DFT results

[DFT-HSE06] ordered Ga0.75Al0.25P (space group P-1, No. 2): calculated widest gap near the Fermi level = 1.320 eV, calculated gap between filled and empty levels = 1.320 eV
[DFT-r2SCAN] B2 NiMn (space group Pm-3m), W substituting for Mn, 6.25% W: lattice constant a = 2.925 Å, mean distance from the doped site to its 8 nearest neighbours = 2.524 Å, change in volume per atom = 0.603 %